compound, symmetry, system, method, remark, substitution energy E_sub [eV]
zinc-blende GaP, -, "Cl incorporated on the P sublattice, 1 in 16", r2SCAN+SOC, doubtful: it includes the strain energy of another functional's geometry, 2.44
Al3Sb3Ti10, P-62m, "As incorporated on the Sb sublattice, 1 in 6", r2SCAN+SOC, -, -1.04
La2NiRh3, R-3m, "Co incorporated on the Rh sublattice, 1 in 12", r²SCAN, -, 1.43
F6NbPb, Fm-3m, "vanadium incorporated on the Nb sublattice, 1 in 4", GGA-PBEsol, -, -0.69
W2MoAl, Ama2, "Nb substituting for Mo, 1 in 8", BEEF-vdW, doubtful: it includes the strain energy of another functional's geometry, -0.08
LaPdAl11, C2/m, "Cu substituting for Pd, 1 in 4", PET-OMat-S (machine-learned potential), -, 1.47
Al4Ga3MgSr2, C222, "Ba incorporated on the Sr sublattice, 1 in 6", GGA-PBEsol, -, -0.04
AlAs3In2, P63mc, "Zn incorporated on the In sublattice (site 1 of 2), 1 in 16", SevenNet-0 (machine-learned potential), -, -0.15
CdHgSeTe, P-4m2, "I incorporated on the Te sublattice (next to 4 Hg), 1 in 8", r²SCAN, -, 0.11
modified-fluorite O2Ru, -, "P incorporated on the Ru sublattice, 1 in 8", r2SCAN+D3(BJ)-ATM, -, -0.47
AuCo2Sn4, R-3m, "Ni incorporated on the Co sublattice, 1 in 8", LAK, doubtful: it includes the strain energy of another functional's geometry, -0.95
Bi2LaO6Sc, R3, "Si incorporated on the Bi sublattice (site 2 of 2), 1 in 6", r²SCAN, "doubtful: the cells may differ in a second way, such as a distortion that only some of them made, so their differences needn't come from the stated change", -3.75
O4Sn3, P21/c, "Te incorporated on the Sn sublattice (3-fold site), 1 in 12", rVV10, -, 2.85
GaGe2Na5, P21/m, "Pb incorporated on the Ga sublattice, 1 in 4", r2SCAN+rVV10, doubtful: it includes the strain energy of another functional's geometry, 1.04
Ca5Sb3, P63/mcm, "In incorporated on the Sb sublattice, 1 in 12", DFT-LDA, -, 1.70
In3GaAs3Sb, Pmm2, "Ge substituting for As (next to 2 Ga and 2 In), 1 in 12", PET-OMAD-S (machine-learned potential), -, 0.84